Computed values

Crystal	Space group	System	Theory	Remark	Result
Cs adatom on free-standing 1H-WSe2 monolayer with a W monovacancy	-	-	r2SCAN+rVV10	this method missed its lab check	E_ads at the most favorable site, referenced to the isolated atom, positive for binding 3.15 eV; relative energy of the permeation transition state (reference: isolated atom) 1.93 eV; adsorption energy at the most stable site relative to bulk Cs, negative if more stable than the bulk -2.37 eV; energy of the penetration transition state referenced to bulk Cs 2.71 eV; energy of the most strongly bound site measured from the adatom state on the pristine sheet -1.69 eV; ΔETS for passing through the sheet (ref. adatom on pristine sheet) 3.40 eV
one antimony atom on free-standing monolayer 1H-MoTe2 with oxygen in place of one tellurium of the upper face	-	-	rev-vdW-DF2 on r2SCAN+rVV10 geometries	the same calculation in r2SCAN+rVV10 missed its lab check	E_ads at the most favorable site, referenced to the isolated atom, positive for binding 0.57 eV; relative energy of the permeation transition state (reference: isolated atom) 1.74 eV; energy of the most strongly bound site measured from the adatom state on the pristine sheet 0.00 eV; ΔETS for passing through the sheet (ref. adatom on pristine sheet) 2.32 eV
one Au atom on a perfect, vacancy-free 1H-MoSe2 ML sheet (freestanding)	-	-	rev-vdW-DF2 on r2SCAN+rVV10 geometries	the same calculation in r2SCAN+rVV10 missed its lab check	E_ads at the most favorable site, referenced to the isolated atom, positive for binding 0.94 eV; relative energy of the permeation transition state (reference: isolated atom) 2.99 eV
Cu (copper)	Fm-3m, #225	interstitial-interstitial B–H complex, 108-site supercell, 5.08 Å apart, sharing no host neighbours, B beside 6 Cu, H beside 6 Cu	r²SCAN	not checked against measurements; the lone B has another site of nearly the same energy	binding energy (positive for attraction) 0.000 eV
single Li atom on a freestanding h-BN monolayer with a tetravacancy made by removing one boron atom and its three nearest neighbours	-	-	HSE06+rVV10 on r2SCAN+rVV10 geometries	the same calculation in r2SCAN+rVV10 missed its lab check	E_ads at the most favorable site, referenced to the isolated atom, positive for binding 1.31 eV; energy of the most strongly bound site measured from the adatom state on the pristine sheet -1.18 eV
one Pd atom on free-standing monolayer 1T-SnS2 with one S vacancy in the upper face	-	-	HSE06+rVV10 on r2SCAN+rVV10 geometries	the same calculation in r2SCAN+rVV10 missed its lab check	E_ads at the most favorable site, referenced to the isolated atom, positive for binding 4.18 eV; relative energy of the permeation transition state (reference: isolated atom) -2.75 eV; energy of the most strongly bound site measured from the adatom state on the pristine sheet -1.14 eV; ΔETS for passing through the sheet (ref. adatom on pristine sheet) 0.30 eV
isolated Pt atom on substrate-free 1H-MoSe2 single layer with a through-thickness Se divacancy, one Se atom missing from each face at the same lateral site	-	-	HSE06+rVV10 on r2SCAN+rVV10 geometries	the same calculation in r2SCAN+rVV10 missed its lab check	E_ads at the most favorable site, referenced to the isolated atom, positive for binding 5.36 eV; energy of the most strongly bound site measured from the adatom state on the pristine sheet -2.52 eV
one Ru atom on free-standing monolayer 1H-WS2 with two neighbouring S vacancies in the upper face	-	-	RPBE on r2SCAN+rVV10 geometries	the same calculation in r2SCAN+rVV10 missed its lab check	E_ads at the most favorable site, referenced to the isolated atom, positive for binding 4.25 eV; relative energy of the permeation transition state (reference: isolated atom) -0.56 eV; energy of the most strongly bound site measured from the adatom state on the pristine sheet -2.32 eV; ΔETS for passing through the sheet (ref. adatom on pristine sheet) 1.37 eV
one Re atom on a defect-free, freestanding hexagonal SiO2 bilayer	-	-	HSE06+rVV10 on r2SCAN+rVV10 geometries	the same calculation in r2SCAN+rVV10 missed its lab check; a second code binds it more weakly	E_ads at the most favorable site, referenced to the isolated atom, positive for binding 0.18 eV; relative energy of the permeation transition state (reference: isolated atom) 1.28 eV
one Co atom on freestanding graphene with a single C vacancy surrounded by 3 substitutional N atoms in place of its rim atoms	-	-	rev-vdW-DF2 on r2SCAN+rVV10 geometries	the same calculation in r2SCAN+rVV10 missed its lab check	E_ads at the most favorable site, referenced to the isolated atom, positive for binding 4.93 eV; relative energy of the permeation transition state (reference: isolated atom) -3.39 eV; energy of the most strongly bound site measured from the adatom state on the pristine sheet -4.15 eV; ΔETS for passing through the sheet (ref. adatom on pristine sheet) -2.61 eV
Y adatom on free-standing single-layer 1H-MoS2 with a 21.8° tilt boundary of 5- and 7-fold rings containing S-S bonds	-	-	r2SCAN+rVV10	this method missed its lab check	E_ads at the most favorable site, referenced to the isolated atom, positive for binding 6.04 eV; relative energy of the permeation transition state (reference: isolated atom) -4.84 eV; adsorption energy at the most stable site relative to bulk Y, negative if more stable than the bulk -1.71 eV; energy of the penetration transition state referenced to bulk Y -0.50 eV; energy of the most strongly bound site measured from the adatom state on the pristine sheet -3.40 eV; ΔETS for passing through the sheet (ref. adatom on pristine sheet) -2.20 eV
single Bi atom on suspended single-layer 1T-PtS2 with one V_S in the top face	-	-	HSE06+rVV10 on r2SCAN+rVV10 geometries	the same calculation in r2SCAN+rVV10 missed its lab check; may not be converged	E_ads at the most favorable site, referenced to the isolated atom, positive for binding 3.59 eV; relative energy of the permeation transition state (reference: isolated atom) -0.30 eV; energy of the most strongly bound site measured from the adatom state on the pristine sheet -2.70 eV; ΔETS for passing through the sheet (ref. adatom on pristine sheet) 0.60 eV